r2SCAN run on AgHg (space group Pmma) finished: bulk modulus K = 75 GPa
r2SCAN run on Ga7NbO12 (space group P-1, #2) finished: bulk modulus K = 176 GPa
r2SCAN run on CoNiBeSi (space group P21, #4) finished: bulk modulus K = 198 GPa
r2SCAN run on TaVB3 (space group Cmcm, #63) finished: bulk modulus K = 304 GPa
r2SCAN run on Co5Ir2Pd8 (space group P-1) finished: bulk modulus K = 196 GPa
r2SCAN run on ordered Na0.4Li1.6O (space group I4/mmm, #139) finished: bulk modulus K = 80 GPa
r2SCAN+U run on MnUO4 (space group Imma, #74) finished: bulk modulus K = 91 GPa
r2SCAN run on CsSc2Zr2N5 (space group P21/m, #11) finished: bulk modulus K = 51 GPa